Crystal & Symmetry & Theory & Result \\
\hline
Pa1 Se6 Sr2 Tl3 & C2/m & r2SCAN+rVV10 & mean Bader charge on thallium atoms 0.56 e; mean Bader charge on strontium atoms 1.50 e; mean Bader charge on protactinium atoms 2.15 e; mean Bader charge on selenium atoms -1.14 e \\
HfIr3 & Pm-3m & r2SCAN & mean Bader charge on hafnium atoms 1.90 e; mean Bader charge on iridium atoms -0.63 e \\
Cr1 O6 Ta2 & P-1 & r2SCAN+U & mean Bader charge on chromium atoms 1.63 e; mean Bader charge on tantalum atoms 3.02 e; mean Bader charge on oxygen atoms -1.28 e \\
CaRhAl & Pbcm & r2SCAN & mean Bader charge on calcium atoms 1.33 e; mean Bader charge on rhodium atoms -2.65 e; mean Bader charge on aluminum atoms 1.32 e \\
MnRh4Zn2Ge & P4/mmm & r2SCAN & mean Bader charge on manganese atoms 0.88 e; mean Bader charge on rhodium atoms -0.57 e; mean Bader charge on zinc atoms 0.47 e; mean Bader charge on germanium atoms 0.46 e \\
Au2 Ba8 Ir1 & C2/m & r2SCAN & mean Bader charge on barium atoms 0.66 e; mean Bader charge on iridium atoms -2.16 e; mean Bader charge on gold atoms -1.55 e \\
Ti2Fe5GaB2 & P4/mbm & r2SCAN & mean Bader charge on titanium atoms 1.45 e; mean Bader charge on iron atoms -0.22 e; mean Bader charge on gallium atoms -0.14 e; mean Bader charge on boron atoms -0.83 e \\
SrCoGe2 & Cmcm & r2SCAN & mean Bader charge on strontium atoms 1.33 e; mean Bader charge on cobalt atoms -0.43 e; mean Bader charge on germanium atoms -0.45 e \\
Zr2MoCu & Fm-3m & r2SCAN & mean Bader charge on zirconium atoms 1.20 e; mean Bader charge on molybdenum atoms -1.43 e; mean Bader charge on copper atoms -0.96 e \\
ordered Ta0.5Nb0.5Sb2 & Cm & r2SCAN & mean Bader charge on tantalum atoms 0.99 e; mean Bader charge on niobium atoms 0.94 e; mean Bader charge on antimony atoms -0.48 e \\
Cu2 Zr1 & P6/mmm & r2SCAN & mean Bader charge on zirconium atoms 1.35 e; mean Bader charge on copper atoms -0.68 e \\
As1 Cu2 S3 & Cmc21 & r2SCAN & mean Bader charge on copper atoms 0.61 e; mean Bader charge on arsenic atoms 0.83 e; mean Bader charge on sulfur atoms -0.68 e \\